Simulation summary

TiPtIr2Si4 (Pm) by PBEsol => shortest Ir–neighbor distance in the first coordination shell 2.362 Å, distance from iridium to the furthest atom in its first coordination sphere 3.042 Å
IrPd2Ni5Si8 (Pm, #6) by PBE => shortest Ir–neighbor distance in the first coordination shell 2.397 Å, distance from iridium to the furthest atom in its first coordination sphere 2.907 Å
Ir2Co5Ni (C2/m) by PBEsol => shortest Ir–neighbor distance in the first coordination shell 2.522 Å, distance from iridium to the furthest atom in its first coordination sphere 2.568 Å